[PBEsol] WGeSi(110) slab (I4mm), 11.6 Å film (remark: doubtful: it includes the strain energy of another functional's geometry): surface energy σ = 2.24 J/m2